Simulation summary

When gaseous SbCl3(SMe2) (name: trichloro(dimethyl sulfide)antimony) is calculated with ωB97M-V//ωB97X-D3(BJ), the contribution of sulfur 3p atomic orbitals to the molecular orbital that loses an electron on vertical ionization is 61 %, the contribution of chlorine 3p atomic orbitals to the molecular orbital that loses an electron on vertical ionization is 14 %, the contribution of antimony 5s atomic orbitals to the molecular orbital that loses an electron on vertical ionization is 8 %, the contribution of hydrogen 1s atomic orbitals to the molecular orbital that loses an electron on vertical ionization is 7 %, the contribution of antimony 5p atomic orbitals to the molecular orbital that loses an electron on vertical ionization is 7 % and the RMS radius of the vertically ionized orbital is 2.4 Å.